## Pb6S5Se [P-3m1]
GGA-PBE results
remark: doubtful
electron band mass: 0.15 m_0

## InN4Sc3 [R-3m], (0001) plane strained biaxially by -3%, remaining dimensions unchanged
GGA-PBEsol results
electron band mass: 0.38 m_0

## Cr2GeSiTe6 [R3]
revPBE results
electron band mass: 0.87 m_0

## LaScHf2O7 [C2]
RPBE results
electron band mass: 0.56 m_0